Computed values

crystal; space group; system; theory; result
potassium bismuthate; R-3; -; HSEsol; ΔE_f -1.17 eV per atom
Y6PtTe5; P-3m1; -; r²SCAN+D4; volume 28.4 Å³ per atom
ZnBe3Se4; Pmn21; (120) surface; r²SCAN+rVV10; surface energy γ 0.62 J/m2
Ti2Mo4ZnSnC4; P-6m2; -; r2SCAN; total magnetic moment per atom 0.00 Bohr magnetons per atom